| formula | symmetry | system | functional | remark | result |
|---|---|---|---|---|---|
| near-interface Al_Zr in an a-ZrO2/a-Al2O3 stack | - | 0.7 Å into the amorphous ZrO2 from interface 1, at a site bonded to 7 O | HSE06 hybrid DFT | one site in one model | net spin moment (charge state 0) 1 μB; length of the Al atom's shortest bond, to O (charge state 0) 1.779 Å; intrinsic atomic orbital (IAO) charge of the Al atom (charge state 0) 1.23 e; largest Hirshfeld spin of one atom, on O (charge state 0) 0.67 μB |
| a-InGaZnO4 functionalized with OH at 6.9 groups/nm² | - | O atom (in Cl2HOSi; bonded to H and Si; donating an H bond to O) of the adsorbed product of the step O-SiCl3* + H2O → O-SiCl2(OH)* + HCl (earlier: SiCl4 binds at O-H and loses Cl as HCl), coverage 0.86 per nm² | HSE06 ΔSCF on r²SCAN+rVV10 geometries | not checked against measurements; one small patch, and a learned potential made the glass; the surface is metastable, as it has a lower form; the product may have lower forms | core-level O 1s binding-energy shift (relative to O bonded to 2 H in gaseous H2O) -3.03 eV |
| bixbyite In2O3 | Ia-3 | Mo on In's site next to interstitial O, charge 0, C1 symmetry, local vibrational mode: the 3rd highest of 6, mostly of atoms other than the defect's O | HSE06 at r²SCAN's lattice | its lab check passed, but had no case like this | harmonic wavenumber 685 cm-1 |
| fluorine-assisted activation H2* + F* → HF* + H* on Ru(0001) precovered with 11.8 F per nm² | - | 1.02 nm² cell | harmonic transition-state theory on r²SCAN+rVV10//rev-vdW-DF2 | the same calculation in rev-vdW-DF2 missed its lab check on clean surfaces' barriers; an adsorbed state may be short-lived | log10 of the backward rate constant in s⁻¹ (300 °C, per site at unit coverages) -0.2 |
| reactant complex (RC) for the ligand-exchange reaction TaH2I3 + AlH3 → TaH3I2 + AlH2I in the gas phase | - | singlet | PW6B95-D3(BJ)//ωB97X-D3(BJ) | not checked against measurements | enthalpy at 298 K relative to the separated reactants -147.3 kJ/mol |
| oxygen vacancy with 2 incorporated hydrogen atoms near the interface of amorphous SiO2 on amorphous InGaZnO4 | - | 2.2 Å into the amorphous InGaZnO4 from interface 2 | HISS | one site in one model; the defect moves or rebonds away from this site; an unsure charge correction; a lower structure may be missing; the passivant doesn't stay bonded at the defect; a nearby site is lower; a lower state of another sort isn't counted; includes a wider rearrangement of the stack; not checked against measurements | binding energy (positive if bound) relative to 2 free H atoms (Fermi level at the VBM of amorphous InGaZnO4) 11.96 eV; binding energy (positive if bound) relative to 2 free H atoms (Fermi level at mid-gap of amorphous InGaZnO4) 8.41 eV |
| polar orthorhombic (Pca21) ZrO2 with Zn on 3.12% of the cation sites and compensating vacancies on 1.56% of the O sites | - | (111) film at 0% biaxial strain, one quasi-random Zr31ZnO63 cell, uniform polarization reversal through the tetragonal structure | r2SCAN meta-GGA | the same calculation in r2SCAN+rVV10 missed its lab check; real films switch at far lower fields | intrinsic coercive field from the path's steepest slope (forward) 8.0 MV/cm; intrinsic coercive field from the path's steepest slope (backward) 6.6 MV/cm |
| (101)-oriented alpha-cristobalite SiO2 with 4.9 Q3 Si-OH surface sites per nm² | - | band of the O-H stretch of hydrogen-bonded OH bonded to Si (mixed with the O-H stretch of hydrogen-bonded OH bonded to Hf and Si; one mode per cell) at the reacting site after the step O-HfI3* + H2O → O-HfI2(OH)* + HI (earlier: HfI4 binds at O-H and loses I as HI), 1.6 nm² cell | DFT (PBEsol) | not checked against measurements; the product may have lower forms | infrared intensity (per cell, field normal to the surface) 120 km/mol |
| diamond (C) | - | aluminum substitutional complexed with an oxygen substitutional, charge 0, spin 1/2, about Cs symmetry, nucleus: C with 4 C at 1.50 to 1.55 Å, 1.5 Å from the atom with the most spin | HSE06 hybrid DFT | - | principal ¹³C hyperfine value (smallest in size) -23.0 MHz; principal ¹³C hyperfine value (middle in size) -24.5 MHz; principal ¹³C hyperfine value (largest in size) -26.2 MHz; core-polarization part of the isotropic ¹³C hyperfine coupling 3.23 MHz |
| HfO2 in the antipolar Pbca structure, dual-substituted on the cation sublattice with 6.25% Sr and 12.5% Nb | - | stress-free, one quasi-random Hf26Nb4Sr2O64 cell | DFT-LDA | not checked against measurements | energy relative to the polar Pca21 phase -16.7 meV per formula unit |
| polar Pca2₁ phase of ZrO2 with 3.12 cat.% Si and 3.12 cat.% Sn | - | stress-free, one quasi-random Zr30SiSnO64 cell, lowest unconstrained path found for polarization reversal in 32 formula units | DFT-LDA | not checked against measurements; the path passes a structure below both polar states | switching barrier 6.9 meV per formula unit |
| AlN(10-10), with one NH2 on each top Al and one H on each top N | - | band of the symmetric N-H stretch of weakly hydrogen-bonded NH2 bonded to Al (2 modes per cell) at the reacting site before the step N-H* + N-Hf(NH2)3* → (N)2Hf(NH2)2* + NH3 (earlier: HfCl4 binds at N-H and loses Cl as HCl, then NH3 replaces the grafted group's Cl with NH2, releasing HCl (three times)), 0.9 nm² cell | r²SCAN+rVV10 | - | mean length of the stretching bonds 1.013 Å; Cartesian force constant between the bond's two atoms (along the bond) 41.2 eV/Å²; hydrogen-bond length from H to N 2.43 Å |
| the reaction Si3H8* + F* → SiH3SiH2SiH2* + HF* on Si-terminated TaSi2(10-12) precovered with 15.7 F per nm² | - | 1.53 nm² cell | harmonic transition-state theory on RPBE//rev-vdW-DF2 | the surface itself rearranges; the layer rearranges into a lower form than its reference; an adsorbed state may be short-lived; it may split as it lands; the layer rearranges into a higher form than its reference, and a lower one may exist; the layer has a lower arrangement that the search missed; the barrier may be far too high, as the path may not begin at the reactant's lowest pose; the search may have missed a lower arrangement of the layer; may include a further rebuilding of the surface | log10 of the forward rate constant in s⁻¹ (200 °C, per site at unit coverages) -26.0; log10 of the forward rate constant in s⁻¹ (300 °C, per site at unit coverages) -19.2; log10 of the forward rate constant in s⁻¹ (400 °C, per site at unit coverages) -14.5 |
| reaction SiH2Cl2* → SiH2Cl* + Cl* on Si-terminated IrSi(011) (axes b < a < c) precovered with 7.6 Si per nm² | - | 1.57 nm² cell | r²SCAN+rVV10//rev-vdW-DF2 | not checked against measurements; the surface itself rearranges | reaction energy (each species adsorbed separately) -1.16 eV |
| chlorine-passivated (2×1) reconstruction of the germanium (001) surface, outside the reaction site | - | reaction Cl* + H* → HCl(g) (recombinative desorption) at the two atoms of one dimer (Ge-Cl and Sn-H), 2.56 nm² cell | transition-state theory on rev-vdW-DF2//r²SCAN+rVV10 | r2SCAN+rVV10 missed its lab check on barriers | log10 of the rate constant of crossing the barrier in s⁻¹ (300 °C) 3.6; log10 of the rate constant of crossing the barrier in s⁻¹ (400 °C) 5.0; log10 of the rate constant of crossing the barrier in s⁻¹ (500 °C) 6.0 |
| non-crystalline TiSi2O6 | - | one H2O molecule, at one cell's bottleneck, in a ring of 1 Ti, 5 Si and 6 O atoms, centred 1.7 Å from the nearest atom of the undisturbed glass, closest contact H to O 1.68 Å | r²SCAN on r²SCAN+rVV10 geometries | not checked against measurements; a learned potential made the glass | barrier to permeation (highest point of the easiest path through the glass, relative to the free gas) 0.47 eV; barrier to diffusion (highest point of the easiest path through the glass, relative to the lowest site) 1.13 eV |